surface reaction SiI₃_ads → SiI₂_ads + I_ads on CoSi₂(110), Co/Si termination by r²SCAN+rVV10//rev-vdW-DF2 (remark: not checked against measurements; an adsorbate has partly split) -> reaction energy (each species adsorbed separately) -0.40 eV
clean Ta(110), reaction B2H6 → H* + B2H5* (dissociative adsorption), slab model with a 1.23 nm² lateral cell by RPBE//r²SCAN+rVV10 (remark: not checked against measurements) -> reaction energy (from the separated reactants to the product, at the best site found) -1.45 eV
reaction hfac* → CF3CCHC(CF3)O* + O* on Al/Cu-terminated θ-CuAl2(101), hfac: hexafluoroacetylacetonate by optB88-vdW//rev-vdW-DF2 (remark: not checked against measurements; the surface itself rearranges) -> reaction energy (each species adsorbed separately) -1.56 eV
adsorbate-free Ge(001)-(2×1), reaction Si2Cl6(g) → SiCl3* + SiCl3* (dissociative adsorption; the two halves go to opposite ends of two neighbouring dimers) at whichever two nearby dimer atoms give the lowest path (bare Ge and bare Ge), slab model with a 2.56 nm² lateral cell by RPBE//r²SCAN+rVV10 (remark: not checked against measurements) -> reaction energy (from the separated reactants to the product) -0.74 eV
H-passivated 4H-SiC(0001̄) surface with bilayer steps, reaction H(g) + H* → H2(g) (abstraction by a radical) at a surface Si atom at a step's edge, slab model with a 2.62 nm² lateral cell by rev-vdW-DF2//r²SCAN+rVV10 (remark: not checked against measurements) -> reaction energy (from the separated reactants to the adsorbed products, before desorption) -0.97 eV, desorption energy of the gaseous product 0.07 eV
the reaction Hf(N(CH3)2)2(NH2)(Cp)* + H* → Hf(N(CH3)2)(NH2)(Cp)* + HN(CH3)2* on Hf/N-terminated HfN(100) by optB88-vdW//rev-vdW-DF2 (remark: this method puts whole depositions too far uphill) -> reaction energy (each species adsorbed separately) 0.41 eV
the reaction Al(acac)Cl* → Al(acac)* + Cl* on Al-terminated Ni2Al3(10-11), acac: acetylacetonate by rev-vdW-DF2 (remark: this method puts whole depositions too far uphill) -> reaction energy (each species adsorbed separately) 0.22 eV
surface reaction RuCl(CO)₂_ads → Ru(CO)₂_ads + Cl_ads on RuAl(110), Al/Ru termination by optB88-vdW//rev-vdW-DF2 (remark: this method puts whole depositions too far uphill) -> reaction energy (each species adsorbed separately) -0.01 eV